Calculated properties

Within scalar-relativistic PBE0, a neutral In atom interacting with a neutral Pt atom in vacuum (lowest electronic state found, relative to the separate atoms) (remark: not checked against measurements) is found to have an energy relative to the separated atoms at R = 0.9 Å of 478.7 eV and an energy relative to the separated atoms at R = 1 Å of 303.3 eV.

a neutral P atom interacting with a neutral Kr atom in vacuum (lowest electronic state found, relative to the separate atoms) was studied in scalar-relativistic ωB97M-V (remark: not checked against measurements), where its energy relative to the separated atoms at R = 0.2 Å equals 10128.3 eV, its energy relative to the separated atoms at R = 0.25 Å equals 6253.7 eV, its energy relative to the separated atoms at R = 0.3 Å equals 4064.4 eV, its energy relative to the separated atoms at R = 0.35 Å equals 2781.9 eV, its energy relative to the separated atoms at R = 0.4 Å equals 1994.8 eV and its energy relative to the separated atoms at R = 0.45 Å equals 1480.3 eV.

Within scalar-relativistic PBE0, a neutral Be atom interacting with a neutral Sr atom in vacuum (lowest electronic state found, relative to the separate atoms) (remark: not checked against measurements) is found to have an energy relative to the separated atoms at R = 0.8 Å of 94.94 eV, an energy relative to the separated atoms at R = 0.9 Å of 63.56 eV, an energy relative to the separated atoms at R = 1 Å of 42.67 eV, an energy relative to the separated atoms at R = 1.1 Å of 28.87 eV, an energy relative to the separated atoms at R = 1.2 Å of 19.86 eV and an energy relative to the separated atoms at R = 1.3 Å of 14.04 eV.

a neutral He atom interacting with a neutral B atom in vacuum (lowest electronic state found, relative to the separate atoms) was studied in scalar-relativistic LDA (remark: not checked against measurements), where its energy relative to the separated atoms at R = 0.05 Å equals 2224.6 eV, its energy relative to the separated atoms at R = 0.07 Å equals 1446.4 eV, its energy relative to the separated atoms at R = 0.1 Å equals 892.2 eV, its energy relative to the separated atoms at R = 0.125 Å equals 649.8 eV, its energy relative to the separated atoms at R = 0.15 Å equals 496.3 eV and its energy relative to the separated atoms at R = 0.2 Å equals 316.4 eV.

a neutral Co atom interacting with a neutral Re atom in vacuum (lowest electronic state found, relative to the separate atoms) was studied in scalar-relativistic ωB97M-V (remark: not checked against measurements; lacks spin-orbit coupling, which matters here), where its energy relative to the separated atoms at R = 1.6 Å equals 5.778 eV, its energy relative to the separated atoms at R = 1.8 Å equals 1.987 eV and its energy relative to the separated atoms at R = 2 Å equals 0.206 eV.

a neutral Ca atom interacting with a neutral Cd atom in vacuum (lowest electronic state found, relative to the separate atoms) was studied in scalar-relativistic MP2 (remark: not checked against measurements), where its energy relative to the separated atoms at R = 1.3 Å equals 44.64 eV, its energy relative to the separated atoms at R = 1.4 Å equals 31.39 eV, its energy relative to the separated atoms at R = 1.5 Å equals 22.48 eV, its energy relative to the separated atoms at R = 1.6 Å equals 16.44 eV, its energy relative to the separated atoms at R = 1.8 Å equals 9.114 eV and its energy relative to the separated atoms at R = 2 Å equals 5.304 eV.

Within scalar-relativistic MP2, a neutral In atom interacting with a neutral Au atom in vacuum (lowest electronic state found, relative to the separate atoms) (remark: not checked against measurements) is found to have an energy relative to the separated atoms at R = 1.5 Å of 35.22 eV, an energy relative to the separated atoms at R = 1.6 Å of 21.38 eV, an energy relative to the separated atoms at R = 1.8 Å of 6.413 eV, an energy relative to the separated atoms at R = 2 Å of 0.120 eV, an energy relative to the separated atoms at R = 2.2 Å of -2.370 eV and an energy relative to the separated atoms at R = 2.4 Å of -3.191 eV.

Within scalar-relativistic ωB97M-V, a neutral K atom interacting with a neutral Te atom in vacuum (lowest electronic state found, relative to the separate atoms) (remark: not checked against measurements) is found to have an energy relative to the separated atoms at R = 1.2 Å of 84.78 eV, an energy relative to the separated atoms at R = 1.3 Å of 58.09 eV, an energy relative to the separated atoms at R = 1.4 Å of 39.80 eV, an energy relative to the separated atoms at R = 1.5 Å of 27.49 eV, an energy relative to the separated atoms at R = 1.6 Å of 19.18 eV and an energy relative to the separated atoms at R = 1.8 Å of 9.257 eV.

a neutral Sb atom interacting with a neutral Xe atom in vacuum (lowest electronic state found, relative to the separate atoms) was studied in scalar-relativistic ωB97M-V (remark: not checked against measurements), where its energy relative to the separated atoms at R = 1.4 Å equals 72.50 eV, its energy relative to the separated atoms at R = 1.5 Å equals 51.53 eV, its energy relative to the separated atoms at R = 1.6 Å equals 36.69 eV, its energy relative to the separated atoms at R = 1.8 Å equals 18.54 eV, its energy relative to the separated atoms at R = 2 Å equals 9.375 eV and its energy relative to the separated atoms at R = 2.2 Å equals 4.852 eV.

a neutral C atom interacting with a neutral Sb atom in vacuum (lowest electronic state found, relative to the separate atoms) was studied in scalar-relativistic Hartree-Fock (remark: not checked against measurements; the basis may hold a barely bound electron too tightly), where its energy relative to the separated atoms at R = 0.15 Å equals 10059.9 eV.

Within scalar-relativistic PBE0, an isolated pair of neutral Na and Br atoms (lowest electronic state found, relative to the separate atoms) (remark: not checked against measurements) is found to have an energy relative to the separated atoms at R = 1.8 Å of 0.158 eV and an energy relative to the separated atoms at R = 2 Å of -2.226 eV.

Within scalar-relativistic CCSD(T), a neutral Si atom interacting with a neutral Rb atom in vacuum (lowest electronic state found, relative to the separate atoms) (remark: not checked against measurements) is found to have an energy relative to the separated atoms at R = 0.7 Å of 365.7 eV, an energy relative to the separated atoms at R = 0.8 Å of 237.9 eV, an energy relative to the separated atoms at R = 0.9 Å of 162.6 eV, an energy relative to the separated atoms at R = 1 Å of 113.1 eV, an energy relative to the separated atoms at R = 1.1 Å of 77.97 eV and an energy relative to the separated atoms at R = 1.2 Å of 53.37 eV.

Within scalar-relativistic CCSD(T), a neutral Zn atom interacting with a neutral Sb atom in vacuum (lowest electronic state found, relative to the separate atoms) (remark: not checked against measurements) is found to have an energy relative to the separated atoms at R = 2.4 Å of 0.293 eV and an energy relative to the separated atoms at R = 2.6 Å of 0.024 eV.

Within scalar-relativistic MP2, a neutral O atom interacting with a neutral Ru atom in vacuum (lowest electronic state found, relative to the separate atoms) (remark: not checked against measurements) is found to have an energy relative to the separated atoms at R = 0.7 Å of 206.7 eV, an energy relative to the separated atoms at R = 0.8 Å of 111.5 eV, an energy relative to the separated atoms at R = 0.9 Å of 60.31 eV, an energy relative to the separated atoms at R = 1 Å of 31.76 eV, an energy relative to the separated atoms at R = 1.1 Å of 15.21 eV and an energy relative to the separated atoms at R = 1.2 Å of 5.402 eV.

Within scalar-relativistic CCSD(T), a neutral Ti atom interacting with a second neutral Ti atom in vacuum (lowest electronic state found, relative to the separate atoms) (remark: not checked against measurements; less sure, as one determinant describes the pair poorly) is found to have an energy relative to the separated atoms at R = 1.5 Å of 3.308 eV.

Within scalar-relativistic CCSD(T), a neutral H atom interacting with a neutral Kr atom in vacuum (lowest electronic state found, relative to the separate atoms) (remark: not checked against measurements) is found to have an energy relative to the separated atoms at R = 0.05 Å of 6966.9 eV, an energy relative to the separated atoms at R = 0.07 Å of 4366.7 eV, an energy relative to the separated atoms at R = 0.1 Å of 2564.7 eV, an energy relative to the separated atoms at R = 0.125 Å of 1789.9 eV, an energy relative to the separated atoms at R = 0.15 Å of 1303.5 eV and an energy relative to the separated atoms at R = 0.2 Å of 749.1 eV.